Computed values

## monoclinic Ba2LaZrO6 (#12)
optB88-vdW results
remark: doubtful: it includes the strain energy of another functional's geometry
enthalpy of formation: -3.45 eV atom⁻¹

## spinel calcium indium sulfide
SevenNet-0+D3(BJ) (machine-learned potential) results
enthalpy of formation: -1.07 eV atom⁻¹

## Ag4Si (Cmmm)
r2SCAN+SOC results
enthalpy of formation: 0.16 eV atom⁻¹

## tetragonal Y2SbO2 (#139)
r2SCAN results
enthalpy of formation: -2.99 eV atom⁻¹

## tetragonal BaMg2Bi2 (#139)
PET-MAD-S 1.6 (machine-learned potential) results
enthalpy of formation: -0.79 eV atom⁻¹

## trigonal Ta3Mo3Al2C4 (#164)
r2SCAN+SOC results
enthalpy of formation: -0.37 eV atom⁻¹

## rhombohedral ordered Ge0.5Si3.5C (#160)
PBEsol results
enthalpy of formation: 0.32 eV atom⁻¹

## hexagonal CoSnO2 (#194)
BLYP results
remark: doubtful: it includes the strain energy of another functional's geometry
enthalpy of formation: -0.91 eV atom⁻¹

## cubic NbIrAgAl (#216)
optB88-vdW results
enthalpy of formation: -0.25 eV atom⁻¹

## trigonal RaCd2P2 (#164)
PET-MAD-S 1.6 (machine-learned potential) results
enthalpy of formation: -0.62 eV atom⁻¹

## Mn3Rh (Pm-3m)
RPA@r2SCAN results
remark: doubtful: a missing or small moment may come from starting with too little spin, or none
enthalpy of formation: -0.01 eV atom⁻¹

## cubic ScPdAs (#216)
vdW-DF-cx results
enthalpy of formation: -1.05 eV atom⁻¹

## Nb3W5 (Pmm2)
AM05 results
enthalpy of formation: 0.07 eV atom⁻¹

## rhombohedral LuCuSe2 (#166)
SCAN results
remark: doubtful: it includes the strain energy of another functional's geometry
enthalpy of formation: -1.18 eV atom⁻¹

## rhombohedral LiLaNBr (#160)
HSE06 results
remark: doubtful: it includes the strain energy of another functional's geometry
enthalpy of formation: -1.52 eV atom⁻¹

## trigonal AgGeBi (#156)
PBEsol results
enthalpy of formation: 0.21 eV atom⁻¹